Computed values

DFT-r2SCAN predicts that ordered Nb₃In₀.₂₅Al₀.₇₅ in Pmmm, orthorhombic has a states at the Fermi level of 1.31 per eV per atom. DFT-r2SCAN gives Rb5TaTl2As4 in Pnma a r2SCAN gap without the coupling of 1.82 eV. r2SCAN+rVV10 gives C₆H₃FeN₂O₅ in C2/c, monoclinic a bulk modulus of 31 GPa. DFT-r2SCAN gives the hafnium nickel palladium arsenide Hf₃Ni₂Pd₂As₄ in Pm, monoclinic a shear modulus of 62.9 GPa, a Young's modulus of 164 GPa, a Poisson ratio of 0.31, a density of 10.4 g/cm³, a hydrostatic bulk modulus of 141 GPa and a universal anisotropy index of 0.12. DFT-r2SCAN predicts that Lu(TeO3)Br in Pnma has an electrons per atom (filled shells, Lu 5d) of 1.2, a band centre from the valence band top (filled shells, Lu 5d) of -2.68 eV, an electrons per atom (filled shells, Lu 4f) of 14, a band centre from the valence band top (filled shells, Lu 4f) of -2.11 eV, an electrons per atom (filled shells, Te 5s) of 1.3 and a band centre from the valence band top (filled shells, Te 5s) of -7.89 eV. r2SCAN+rVV10 gives C₁₆H₁₆Au₂Cl₄CuN₁₀ in C2/m, monoclinic an electrons per atom (filled shells, Cu 3d) of 9.2, a band centre from the valence band top (filled shells, Cu 3d) of -1.99 eV, an electrons per atom (filled shells, Au 5d) of 9.0, a band centre from the valence band top (filled shells, Au 5d) of -4.40 eV, an electrons per atom (filled shells, C 2p) of 2.7 and a band centre from the valence band top (filled shells, C 2p) of -4.49 eV. DFT-HSE06 predicts that the lutetium scandium oxide Lu₁₅ScO₂₄ in C2, monoclinic has a calculated band gap of 5.42 eV. DFT-r2SCAN predicts that Zr₃Cu₂ intermetallic in I4/mmm, tetragonal has an absorption of a small sphere in water (400 to 700 nm) of 14 μm²/μm³ and an absorption of a small sphere in water (700 to 1350 nm) of 5.3 μm²/μm³. DFT-r2SCAN predicts that the calcium platinum gallium silicide Ca₂Pt₄Ga₃Si in P4̄m2, tetragonal has a mean Bader basin volume (Ca) of 13.4 Å³, a mean Bader basin volume (Pt) of 25.0 Å³, a mean Bader basin volume (Ga) of 14.2 Å³ and a mean Bader basin volume (Si) of 13.6 Å³. DFT-r2SCAN predicts that V4GeSiN2 in P-6m2 has a states at the Fermi level per eV per atom of its element (V 3d) of 0.82, a states at the Fermi level per eV per atom of its element (Ge 4s) of 0.015, a states at the Fermi level per eV per atom of its element (Ge 4p) of 0.13, a states at the Fermi level per eV per atom of its element (Si 3p) of 0.15 and a states at the Fermi level per eV per atom of its element (N 2p) of 0.056. DFT-r2SCAN gives YAg₈Ga₄ intermetallic in I4/mmm, tetragonal a colour CIELAB (L*) of 86, a colour CIELAB (a*) of 1, a colour CIELAB (b*) of 6 and a colour CIELAB (C*) of 6. DFT-r2SCAN predicts that Nb2VSi6 in C222 has a mean Bader charge (Nb) of 0.88 e, a mean Bader charge (V) of 0.93 e and a mean Bader charge (Si) of -0.45 e. r2SCAN+rVV10 gives the lithium strontium calcium chloride Li₂SrCaCl₆ in R3, rhombohedral a volume of 23.6 Å³ per atom. DFT-r2SCAN gives Na5Mg2Tl4 in P2/m a resistivity times mean free path along worst axis of 38.3 ×10⁻¹⁶ Ω m². r2SCAN+rVV10 shifted to the HSE06 gap predicts that H₇LiO₁₆S₄ in P1, triclinic has an onset of direct absorption at 1 per μm of 9.32 eV, a calculated onset above band gap of 1.17 eV, an onset of direct absorption at 10 per μm of 10.02 eV, a direct absorption at 589 nm of 0.00 per μm and an efficiency of an ideal solar cell 0.5 μm thick by direct absorption of 0.0 %. DFT-r2SCAN gives Ba2Al3Si in Pmm2 a mean interband ε2 from 800 to 2500 nm of 10.